Computed values

r²SCAN gives orthorhombic IrOY3 [Cmcm] an absorption of a small sphere in water (400 to 700 nm) of 20 μm²/μm³ and an absorption of a small sphere in water (700 to 1350 nm) of 7.6 μm²/μm³.